Calculated properties

When an ordered monolayer of the amine C18H39N (R-NH2 → RNH2*, R = octadecyl) on pristine (110) surface of rutile GeO2 (4.2 molecules per nm², 3 per cell) is calculated with BEEF-vdW on rev-vdW-DF2 geometries (remark: this kind of calculation missed its lab check; sensitive to the slab's thickness; such changes were mostly too negative; not every molecule is bonded to the surface), the change in work function on coating (the step in the vacuum level, with no band bending) is -2.97 eV.